compound; symmetry; case; method; remark; average electron effective mass [m_e]
tetragonal GaCd2CuS4; I-42m, tetragonal; under uniaxial strain of -1.5% in the [001] direction; GLLB-SC; -; 0.17
orthorhombic ordered Cs0.75Na0.25S; Immm, orthorhombic; -; r2SCAN; -; 0.55
RuO4; C2/c; -; r2SCAN+rVV10; -; 2.35
β-Li3TaO4; C2/c; -; PBEsol; -; 1.49
monoclinic Zn2CsI5; C2, monoclinic; -; HISS+SOC; -; 0.36
rhombohedral AlAuSe2; R-3m, rhombohedral; -; rev-vdW-DF2; -; 0.14
Pb4GaNbO8; Cmmm; at 2 GPa; PBEsol; doubtful; 0.33
rhombohedral HgRb2Cs2Sb2; R-3m, rhombohedral; (0001)-plane biaxial strain: -2%; PBEsol; -; 0.27
trigonal IrKO2; P-3m1, trigonal; -; GAM; -; 1.11
C6H12; P21/c; -; r2SCAN+D3(BJ); -; 1.98
tetragonal BaLi2SiO4; I-42m, tetragonal; lattice parameters set to Li2BaGeO4 values; PBEsol; -; 0.48
Ca3PbSe4; I4/mmm; -; TM; -; 0.18